| Formula | Method | Minimum distance across the interface d_min [Å] | Interface dipole (ID) [eV] |
|---|---|---|---|
| CuMnAs(110) deposited on AlN(0001)A | r2SCAN+rVV10 | 1.87 | -0.491 |
| Ta2C(10-10) deposited on AlGaN2(010) [wurtzite (10-10)] | r2SCAN+rVV10 | 1.96 | 0.204 |
| cubic TaN(100) deposited on MgO(100) | r2SCAN+rVV10 | 2.44 | 0.804 |
| P-3m1 Ta2C(10-10) on Fm-3m SrS(100), fit 2 | r2SCAN+rVV10 | 2.50 | 1.72 |
| ScS(100) deposited on GaSb(110) | r2SCAN+rVV10 | 2.77 | -1.94 |
| Fm-3m Pt(100) on P4/nmm BiOCl(001), fit 2 | r2SCAN+rVV10 | 2.47 | 0.958 |
| P63/mmc Cr2AlC(0001) on Fm-3m CaO(100) | r2SCAN+rVV10 | 2.16 | 3.07 |
| ThNi2(10-11) deposited on Sr3BiN(100) | r2SCAN+rVV10 | 1.98 | 1.74 |
| HfGe2(010) deposited on CdF2(110) | r2SCAN+rVV10 | 2.16 | 0.136 |
| TaB2(0001) deposited on CdCl2(0001), coincidence cell 2 | r2SCAN+rVV10 | 3.38 | 0.213 |
| Pt2Ge(10-10) deposited on BeS(100) | r2SCAN+rVV10 | 2.25 | 0.0102 |
| I4/mcm FeSn2(110) on P-31m SrSb2O6(11-20) | r2SCAN+rVV10 | 1.95 | -0.596 |